First-principles data

monoclinic LiSmP4O12 [C2/c, no. 15], temperature: 300 K by r²SCAN → ω at 50% κph accumulation 52 cm-1, ω at 90% κph accumulation 157 cm-1
patronite VS4 [C2/c, no. 15], temperature: 600 K by r2SCAN+rVV10 → ω at 50% κph accumulation 60 cm-1, ω at 90% κph accumulation 138 cm-1